r2SCAN+rVV10+SOC gives Pb2MgSnSe4 (P2/m) (under uniaxial strain of +2.25% in the [010] direction, other dimensions fixed) a strain energy of 3.686 meV atom⁻¹ and an axial stress under uniaxial loading (tensile positive) of 1.959 GPa.

GGA-PBEsol gives Ba2SnPbO6 (C2/m) (+1% [100] uniaxial strain) (remark: without LO-TO splitting) a top zone-centre optical mode of 655 cm-1.